Calculated properties

compound & functional & remark & energy of formation from CH4(g) and H2(g) [eV] \\
\hline
adsorbed CH2C(C)CC(CH)CH on Ru(10-15) & RPBE//rev-vdW-DF2 & the same calculation in rev-vdW-DF2 missed its lab check & 9.86 \\